formula & space group & case & functional & remark & result \\
\hline
ZrV$_2$Te$_6$ & - & phosphorus replacing tellurium ($\mathrm{P_{Te}}$) (next to 2 V and 1 Zr) in a sheet, substituted fraction x = 1/18 & DFT-PBEsol & doubtful & electron spin polarization in an energy window around E$_F$ 16.01 %; total spin magnetic moment of the cell 4.549 μ_B \\
ScV$_2$AlO$_6$ & R3, No. 146 & neutral interstitial hydrogen ($\mathrm{H_{i}}$), calculated in a cell of 40 atoms & DFT (r2SCAN) & - & electron spin polarization in an energy window around E$_F$ 100 %; total spin magnetic moment of the cell 17 μ_B; largest local magnetic moment (spin contribution) 1.827 μ_B \\
CoNi2 & I41/amd & (001) surface, 5.2 Å film & BEEF-vdW & doubtful & electron spin polarization in an energy window around E$_F$ -79.42 % \\
Ni$_4$ZnO$_5$ & C2/m, No. 12 & (100) slab, 4.3 Å thick film & DFT (r2SCAN) & not the ground state & electron spin polarization in an energy window around E$_F$ 10.40 %; largest local magnetic moment (spin contribution) 1.472 μ_B \\
Sc$_3$Ir$_2$Co & P-3m1, No. 164 & zirconium replacing scandium ($\mathrm{Zr_{Sc}}$) (next to 1 Co and 7 Ir), 5.56% Zr-doped & HSEsol & doubtful: the average over energy may be far from the value at the Fermi level itself, and can even change the other way & electron spin polarization in an energy window around E$_F$ 15.55 % \\
NiO & Fm-3m, No. 225 & antimony replacing nickel ($\mathrm{Sb_{Ni}}$), substituted fraction x = 1/16 & DFT (r2SCAN) & not the ground state & electron spin polarization in an energy window around E$_F$ -94.42 % \\
Mn$_6$Co$_5$Ga & Cmmm, No. 65 & (010) slab, 6.0 Å thick film & DFT-PBEsol & doubtful & electron spin polarization in an energy window around E$_F$ 6.28 % \\
Zr$_6$CoSe$_2$ & P31m, No. 157 & neutral cobalt antisite on the zirconium site ($\mathrm{Co_{Zr}}$) (14-fold site), calculated in a cell of 27 atoms & hybrid DFT (HSE06) & - & electron spin polarization in an energy window around E$_F$ 4.22 %; total spin magnetic moment of the cell 4.574 μ_B; largest local magnetic moment (spin contribution) 1.937 μ_B \\
Zr$_2$FeAl$_3$ & R-3m, No. 166 & neutral zirconium antisite on the iron site ($\mathrm{Zr_{Fe}}$), calculated in a cell of 24 atoms & hybrid DFT (HSE06) & doubtful & electron spin polarization in an energy window around E$_F$ -18.34 %; total spin magnetic moment of the cell 11.84 μ_B \\
VSiSb & P4/nmm & (100) surface, 3.5 Å film & DFT-PBEsol & - & electron spin polarization in an energy window around E$_F$ 23.51 %; largest local magnetic moment (spin contribution) 1.459 μ_B \\
VNbO$_4$ & Cm, No. 8 & neutral vanadium vacancy defect ($\mathrm{Va_{V}}$) (5-fold site), calculated in a cell of 36 atoms & DFT-PBEsol & - & electron spin polarization in an energy window around E$_F$ 72.77 %; total spin magnetic moment of the cell 6.915 μ_B; largest local magnetic moment (spin contribution) 1.320 μ_B \\
inverse Heusler Fe$_2$NiGa & - & (110) slab, 6.0 Å thick film & DFT (r2SCAN) & doubtful & electron spin polarization in an energy window around E$_F$ -38.02 % \\
ErNiC2 & Amm2 & (010) surface, 4.5 Å film & DFT-PBEsol & - & electron spin polarization in an energy window around E$_F$ -77.36 %; largest local magnetic moment (spin contribution) 2.462 μ_B \\
pyrochlore Y$_2$V$_2$O$_7$ & - & scandium replacing vanadium ($\mathrm{Sc_{V}}$), substituted fraction x = 1/8 & DFT (r2SCAN) & - & electron spin polarization in an energy window around E$_F$ 99.94 %; total spin magnetic moment of the cell 6 μ_B; largest local magnetic moment (spin contribution) 0.863 μ_B \\
Fe$_2$CoNi$_3$ & Cmmm, No. 65 & (100) slab, 6.9 Å thick film & r2SCAN+rVV10 & doubtful & electron spin polarization in an energy window around E$_F$ -70.73 % \\
Ag$_3$CuCo$_2$Sn$_2$ & R-3m, No. 166 & - & DFT (r2SCAN) & doubtful & electron spin polarization in an energy window around E$_F$ -33.98 %; largest local magnetic moment (spin contribution) 1.557 μ_B \\
Ca$_2$Cu$_3$ & - & (10-10)-cut slab, ~11 Å thick, outermost Ca replaced by Eu & HISS & - & electron spin polarization in an energy window around E$_F$ -9.03 %; largest local magnetic moment (spin contribution) 6.999 μ_B \\
antiperovskite MgCo$_3$C & - & lead replacing magnesium ($\mathrm{Pb_{Mg}}$), substituted fraction x = 1/8 & rev-vdW-DF2 & - & electron spin polarization in an energy window around E$_F$ -19.64 %; largest local magnetic moment (spin contribution) 0.339 μ_B \\
Sc5CoAg4 & P4/mmm & (110) surface, 6.9 Å film & r2SCAN+rVV10 & doubtful & electron spin polarization in an energy window around E$_F$ 17.69 % \\
Co$_2$ZnGe & P4/mmm, No. 123 & copper replacing cobalt ($\mathrm{Cu_{Co}}$), substituted fraction x = 1/16 & DFT (r2SCAN) & - & electron spin polarization in an energy window around E$_F$ 2.62 %; total spin magnetic moment of the cell 9.252 μ_B; largest local magnetic moment (spin contribution) 0.914 μ_B \\
Fe$_2$Al$_3$Si & Fd-3m, No. 227 & gold replacing iron ($\mathrm{Au_{Fe}}$), substituted fraction x = 1/8 & SCAN & doubtful & electron spin polarization in an energy window around E$_F$ 0.20 %; largest local magnetic moment (spin contribution) 1.527 μ_B \\
Pt$_2$Ni$_3$ & I4/mmm, No. 139 & (101) slab, 5.3 Å thick film & DFT (r2SCAN) & - & electron spin polarization in an energy window around E$_F$ -54.89 %; largest local magnetic moment (spin contribution) 1.005 μ_B \\
VPt$_6$Pd & P4/mmm, No. 123 & neutral vanadium antisite on the palladium site, calculated in a cell of 32 atoms & DFT (r2SCAN) & - & electron spin polarization in an energy window around E$_F$ 24.35 % \\
Ta2Nb2CrN5 & I4mm & (110) surface, 6.5 Å film & r2SCAN+rVV10 & not the ground state & electron spin polarization in an energy window around E$_F$ 1.35 %; largest local magnetic moment (spin contribution) 3.009 μ_B \\